[r2SCAN] Mg2PN3 (Cmce, orthorhombic): onset of strong absorption (10 per μm) = 5.791 eV, reflectance at 589 nm = 12.92 %, refractive index at 589 nm = 2.122, extinction coefficient at 589 nm = 0.000, refractive index at 193 nm = 3.044, extinction coefficient at 193 nm = 0.545
[r2SCAN] V2MoGe6 (C222, orthorhombic): computed band gap = 0.00 eV
[PBEsol] ordered Cd0.5Zn0.5S0.75Se0.25 (R3m, rhombohedral): volume = 22.8 Å³ per atom
[AM05] Co3PtPd (R3m, rhombohedral), spins antiparallel between neighbouring (11-20) planes: magnetic moment = 0.00 μB per atom
[HSE06] CdZn2STe2 (C222, orthorhombic), (001) in-plane biaxial strain of -2%: computed band gap = 0.63 eV
[r²SCAN+rVV10] Pt3TeS3Se2 (P3m1, trigonal): density of states within about 0.2 eV of the Fermi level = 0.151 states/eV per atom
[MACE-MPA-0 (machine-learned potential)] BeZn2Se2Te (P3m1, trigonal): bulk modulus = 60 GPa
[WC] LiAg2F4 (Fd-3m) (remark: doubtful: it includes the strain energy of another functional's geometry): formation energy = -1.44 eV per atom
[r2SCAN] Pb3O4 (Pbam, orthorhombic), +1% [100] uniaxial strain: electron effective mass = 0.54 electron masses
[HSE06] Rh2Pt7 (P-31m): formation energy = 0.00 eV per atom
[WC] CsRb2CdF5 (Immm): computed smallest direct gap = 4.386 eV
[SevenNet-l3i5 (machine-learned potential)] ordered LuAs0.5Sb0.5 (R-3m, rhombohedral): volume = 25.8 Å³ per atom
[rev-vdW-DF2] CoFe3PdNi3 (Imm2, orthorhombic): magnetic moment = 1.50 μB per atom
[r2SCAN] Cu2HgSnSe2S2 (Fmm2, orthorhombic), (001) in-plane biaxial strain of -1.6%: volume = 22.7 Å³ per atom
[r²SCAN+D3(BJ)] C10H12N2O8S2 (P-1, triclinic), at 1 GPa: lowest optical phonon at the zone centre (negative if imaginary) = 61.23 cm⁻¹
[SevenNet-l3i5 (machine-learned potential)] TiMoIr2Co4 (Cmmm): shear modulus (Hill average) = 72.79 GPa, Young's modulus (Hill average) = 193.9 GPa, Poisson's ratio (Hill average) = 0.332, longitudinal speed of sound in a polycrystal = 4.821 km/s, transverse speed of sound in a polycrystal = 2.417 km/s, elastic Debye temperature = 345.7 K